{"compound": "ζ-niobium(V) oxide", "system": "cobalt replacing niobium (CoNb)", "method": "r2SCAN", "distance from the Co atom to its nearest neighbour, O (charge +6) [Å]": 1.64, "displacement of the Co atom from the lattice site (charge +6) [Å]": 1.56, "distance from the Co atom to its nearest neighbour, O (charge +1) [Å]": 1.67, "displacement of the Co atom from the lattice site (charge +1) [Å]": 0.26, "distance from the Co atom to its nearest neighbour, O (charge -3) [Å]": 1.95, "displacement of the Co atom from the lattice site (charge -3) [Å]": 0.16}
{"compound": "ordered Hf0.5Zr0.5O2", "space_group": "P-1", "system": "cobalt replacing zirconium (CoZr), alloy with an ordered atomic arrangement", "method": "DD-RSH-CAM", "distance from the Co atom to its nearest neighbour, O (charge -2) [Å]": 2.07, "displacement of the Co atom from the lattice site (charge -2) [Å]": 0.08}